Ti5Si (space group R32) by PBEsol => N(E) within ~0.2 eV of EF 0.937 states/eV per atom
Ag3Al5 (space group Pmmm) by LDA => N(E) within ~0.2 eV of EF 0.356 states/eV per atom